r2SCAN-D4/SMD//B3LYP-D4 with no outer waters predicts that the aqueous conversion of [Ga(C3H2O4)(OH)(H2O)3] (octahedral, singlet, ligand bound by 2 carboxyl O) to [Ga(C3H2O4)(OH)(H2O)2] (trigonal bipyramidal, singlet, ligand bound by 2 carboxyl O) (balanced by liquid water; ligand, in any protonation state: malonate) (remark: not checked against measurements) has a standard Gibbs energy change at 25 °C of 7.4 kJ/mol. ωB97M-V/SMD//B3LYP-D4 with no outer waters predicts that the aqueous conversion of [NiCl2(H2O)4]⁺ (octahedral, doublet) to [NiCl2(H2O)3]⁺ (square pyramidal, quartet) (stoichiometry completed with H₂O(l)) (remark: not checked against measurements; spin-contaminated) has a standard Gibbs energy change at 25 °C of 42.9 kJ/mol.